Within DFT-r2SCAN, ScMg₂ (Cmcm, no. 63) is found to have a net magnetic moment of 0.1 μB per atom. Within DFT-r2SCAN, MgSnGe₂O₆ (C2/c, no. 15) is found to have a field gradient Vzz (Ge) of -8.26 ×10²¹ V/m², a field gradient's asymmetry (Ge) of 0.86, a quadrupole coupling size (Ge) of 39.2 MHz and a highest NQR line (Ge) of 6.12 MHz. Ge4As2Te7 (R-3m) was studied in r²SCAN+rVV10 shifted to the HSE06 gap, where its calculated onset above band gap equals 0.14 eV, its onset of direct absorption at 10 per μm equals 0.76 eV, its direct absorption at 589 nm equals 150 per μm and its efficiency of an ideal solar cell 0.5 μm thick by direct absorption equals 5.9 %. Within DFT-r2SCAN, Li₄CuTeO₆ (C2, no. 5) is found to have a formation energy of -1.7 eV per atom. MgFeCrO₄ (P4₁22, no. 91) was studied in r²SCAN+U, where its elastic constant (C11) equals 315 GPa, its elastic constant (C12) equals 114 GPa, its elastic constant (C13) equals 147 GPa, its elastic constant (C33) equals 280 GPa, its elastic constant (C44) equals 102 GPa and its elastic constant (C66) equals 69.4 GPa. ZrMnCoSi2 (I-4m2) was studied in DFT-r2SCAN, where its plasma frequency equals 3.53 eV, its rms Fermi velocity equals 4.45 ×10⁵ m/s, its resistivity times mean free path equals 18.7 ×10⁻¹⁶ Ω m², its lowest plasma frequency equals 3.44 eV, its highest plasma frequency equals 3.72 eV and its resistivity times mean free path along best axis equals 17.7 ×10⁻¹⁶ Ω m². ZrV₂Al₅ (I4/mmm, no. 139) was studied in DFT-r2SCAN, where its shear modulus equals 78.4 GPa, its Young's modulus equals 187 GPa, its Poisson ratio equals 0.20, its density equals 4.33 g/cm³, its hydrostatic bulk modulus equals 103 GPa and its universal anisotropy index equals 1.2. SrLaSn₆ (R3̄m, no. 166) was studied in DFT-r2SCAN, where its mean Bader charge (Sr) equals 1.32 e, its mean Bader charge (La) equals 1.38 e and its mean Bader charge (Sn) equals -0.45 e. Within r²SCAN+rVV10, Fr₂GeP₂ (Ibam, no. 72) is found to have a mean Bader basin volume (Fr) of 43.7 Å³, a mean Bader basin volume (Ge) of 16.0 Å³ and a mean Bader basin volume (P) of 35.8 Å³. KCaMnCl₆ (C2/c, no. 15) was studied in r²SCAN+U+rVV10, where its formation energy equals -1.9 eV per atom. Within DFT-r2SCAN, Sc₅RhAg₄ (P4/mmm, no. 123) is found to have a colour CIELAB (L*) of 66, a colour CIELAB (a*) of 10, a colour CIELAB (b*) of 2 and a colour CIELAB (C*) of 11. Mg₂PdZn₃ (R3̄m, no. 166) was studied in DFT-r2SCAN, where its colour CIELAB (L*) equals 86, its colour CIELAB (a*) equals -1, its colour CIELAB (b*) equals 7 and its colour CIELAB (C*) equals 7. Within DFT-r2SCAN, CrFe₇ (Fm3̄m, no. 225) is found to have a volume of 12 Å³ per atom. Within DFT-r2SCAN, ordered Hf₀.₇₅Zr₀.₂₅C (Pm3̄m, no. 221) is found to have a states at the Fermi level per eV per atom of its element (Hf 5d) of 0.072, a states at the Fermi level per eV per atom of its element (Zr 4d) of 0.080 and a states at the Fermi level per eV per atom of its element (C 2p) of 0.15. Fe₂CuAl₂ (R3̄m, no. 166) was studied in DFT-r2SCAN, where its unscreened plasma energy of free electrons equals 3.39 eV, its least unscreened plasma energy over polarisations equals 2.19 eV, its lowest plasmon equals 17.38 eV, its sunlight absorbed by an opaque piece equals 43 %, its daylight through a 10 nm film equals 21 % and its width of hyperbolic range equals 0.00 eV. Within DFT-r2SCAN, 193Ir Mössbauer spectroscopy of Zr₃IrS (Cmcm, no. 63) is found to have an isomer shift against Ir metal (Ir) of 2.49 mm/s.